Computed values

Calculations on the (100) surface of In3Al2P5 (space group C2/m) (d_slab = 16.2 Å) with DFT-PBEsol yield a specific surface energy of 0.91 J/m^2.